formula & system & method & remark & result \\
\hline
Zn at the Σ17 (410)[001] symmetric tilt grain boundary in fcc Cu & substituting for Cu 2.2 Å from the boundary plane, one solute atom per 0.79 nm² & r2SCAN meta-GGA & this method missed its lab check & segregation energy from a substitutional site in bulk Cu (negative if bound) -0.04 eV \\
Zn at the coincidence-site-lattice interface Cu(111)/bcc Ta(110) & substituting on the most compressed Cu site, one solute atom per 0.78 nm², matched at 14:10 surface cells, rotated by 10.2°, Ta strained by 3.1% and -2.7% & r2SCAN meta-GGA & not checked against measurements; an idealized interface, with no sites tried inside the Ta & segregation energy from a substitutional site in bulk Cu (negative if bound) 0.03 eV \\
tin at the coincidence-lattice interface of copper (111) with the nitrogen-terminated (0001) face of WC-type TaN & substituting for Cu 2.9 Å from the interface plane, one solute atom per 0.66 nm², matched at 4:3 surface cells, rotated by 30°, TaN strained by -0.6% and -0.6% & r2SCAN meta-GGA & not checked against measurements; an idealized interface, with no sites tried inside the TaN & segregation energy from a substitutional site in bulk Cu (negative if bound) 0.11 eV \\
Bi at the Cu(111)/TiN(111) coincidence interface with Ti-terminated TiN & solute coverage 1 atom per 0.66 nm², 4:3 coincidence cell, 30° rotation, TiN strained -2.4% and -2.4% & DFT (PBEsol) & not checked against measurements; an idealized interface, with no sites tried inside the TiN & segregation energy from a substitutional site in bulk Cu (negative if bound) (most stable site) -0.43 eV \\